Calculated properties

PBEsol predicts that a (100)-oriented surface of Ca$_2$MgNi$_2$ (Immm, no. 71) (slab thickness = 6.2 Å) has an electron work function of 3.38 eV.
HSE06 gives a (010)-oriented surface of Mg$_2$ZnSi (Amm2, no. 38) (slab thickness = 11.7 Å) a theoretical electronic band gap of 0.00 eV.
r2SCAN gives huntite-type ErAl$_3$B$_4$O$_{12}$ a theoretical max. energy gap near E$_F$ of 3.511 eV.
PBEsol predicts that a neutral Ge vacancy defect ($\mathrm{v_{Ge}}$) in TaCuGe (Pnma, no. 62) (24-atom supercell, elemental reference states) has a formation energy of 2.21 eV.
PBEsol predicts that Co$_5$Cu (P$\bar{6}$m2, no. 187) has an incompressibility of 228 GPa.
r2SCAN gives a (010)-oriented surface of gallium monoxide (Immm, no. 71) (slab thickness = 9.9 Å) a conduction band minimum below the vacuum level of 2.96 eV.
r2SCAN gives Pd substituting for Pt ($\mathrm{Pd_{Pt}}$) in Mo$_5$RuPtAl (Pmm2, no. 25) (sublattice concentration 1/4) an energy of substitution of 0.84 eV.
PBEsol predicts that a (101)-oriented surface of AuAg$_2$S$_2$ (I4/mmm, no. 139) (slab thickness = 3.6 Å) has an electron work function of 5.76 eV.
r2SCAN+SOC gives a (110)-oriented surface of MgWRh$_2$ (P4/mmm, no. 123) (slab thickness = 6.1 Å) an electronic density of states near the Fermi level (within about 0.2 eV) of 0.629 states/eV per atom.
HSE06 predicts that B substituting for Te in Zr5Te4 (I4/m) (1 in 12) has an electronic density of states near the Fermi level (within about 0.4 eV) of 0.548 states/eV per atom.
HSE06 predicts that Mg2RuH6 (Fm-3m) has a theoretical max. energy gap near E$_F$ of 4.506 eV and a theoretical energy separation between the highest filled and lowest empty states of 4.506 eV.
WC predicts that CdZn$_4$O$_5$ (I$\bar{4}$, no. 82) has an effective mass of electrons of 0.09 m_e.
PBEsol gives a (010)-oriented surface of Ga$_3$AlAs$_2$Sb$_2$ (Cm, no. 8) (slab thickness = 8.4 Å) a specific surface energy of 0.56 J m-2.
r2SCAN+D3(BJ)-ATM gives Pd substituting for In ($\mathrm{Pd_{In}}$) in 3R-silver indium oxide (sublattice concentration 1/7) an energy of substitution of 3.93 eV.
MACE-MPA-0 (machine-learned potential) gives Ta$_4$ReWMn$_2$ (Pmm2, no. 25) an atomic volume of 15.7 Å^3/atom.
r2SCAN predicts that the (0001) surface of Ca6Sn2O (P-3m1) (11.3 Å film) has an electron work function of 3.24 eV.
PBEsol gives Ba$_2$CoB$_2$O$_6$ (C2/m, no. 12) (remark: not the ground state) a ΔH$_f$ of -2.39 eV/atom.
HSE12 predicts that a (010)-oriented surface of Ga$_2$Ge$_2$O$_7$ (C2/m, no. 12) (slab thickness = 8.5 Å) has a conduction band minimum below the vacuum level of 4.28 eV.
r2SCAN predicts that ordered Ba0.5Sr0.5HfO3 (Pm) has a ΔH$_f$ of -3.49 eV/atom.
PBEsol gives a (0001)-oriented surface of BiAs$_3$ (R$\bar{3}$m, no. 166) (slab thickness = 7.3 Å) (remark: doubtful) an electron work function of 4.46 eV.
PBEsol predicts that a (10$\bar{1}$0)-oriented surface of CsK$_2$At$_3$ (P$\bar{3}$m1, no. 164) (slab thickness = 18.1 Å) has an ionization potential (IP) of 4.45 eV.
PET-OMat-S (machine-learned potential) predicts that Zr$_2$VMnGe$_2$ (P$\bar{4}$m2, no. 115) has a C$_{44}$ of 79.61 GPa and a Hill-averaged Poisson ratio of 0.302.
SOGGA gives neutral interstitial Si ($\mathrm{Si_{i}}$) in Ge$_3$Si$_4$C$_3$ (Cm, no. 8) (30-atom supercell) an electronic density of states near the Fermi level (within about 0.4 eV) of 0.118 states/eV per atom.
SG4 gives Ca$_2$Al$_3$Se$_6$ (C2/m, no. 12) a ΔH$_f$ of -1.09 eV/atom.
PBEsol gives Cr substituting for W ($\mathrm{Cr_{W}}$) in a sheet of WMoTe$_4$ (sublattice concentration 1/6) a conduction band minimum below the vacuum level of 3.91 eV.
r2SCAN+D3(BJ)-ATM predicts that an isolated sheet of Cu$_2$SnCl$_6$ has an ionization potential (IP) of 6.03 eV.
HSE06 gives the (100) surface of RbKCaH4 (I4mm) (6.6 Å film) a theoretical electronic band gap of 3.86 eV.
PET-MAD-S 1.6 (machine-learned potential) predicts that a (110)-oriented surface of TiTaNbRu$_3$ (P4mm, no. 99) (slab thickness = 6.5 Å) has a specific surface energy of 2.44 J m-2.
HSE06+D3 gives an isolated sheet of BiSb$_5$SeTe$_8$ (Cm, no. 8) (2 ML) an energy of cleavage of 0.27 J m-2.
HSE06 gives Al substituting for Ga (site 3 of 4) in In2Ga2P3As (P1) (1 in 8) a theoretical max. energy gap near E$_F$ of 1.303 eV and a theoretical energy separation between the highest filled and lowest empty states of 1.303 eV.
PET-MAD-S 1.6 (machine-learned potential) gives Ba$_3$Sc$_2$Bi$_4$ (C2/m, no. 12) an atomic volume of 40.1 Å^3/atom.
r2SCAN predicts that a (001)-oriented surface of VW$_2$ (I4/mmm, no. 139) (slab thickness = 4.6 Å) has a specific surface energy of 4.31 J m-2.